{"formula": "BaSrZrTaO6", "sg": "F-43m, No. 216", "xc": "r2SCAN+D3(BJ)-ATM", "remark": "doubtful: the cell and its end members may not have kept one structure", "mixing energy relative to Ba2ZrTaO6 and Sr2ZrTaO6 in the Fm-3m structure [meV atom⁻¹]": 3.557}